- tetragonal WTeMo2O12 (space group P4): PBEsol (remark: doubtful: the cell and its end members may not have kept one structure) energy of mixing from WMoO6 and TeMoO6 in the P4cc structure 3.761 meV/atom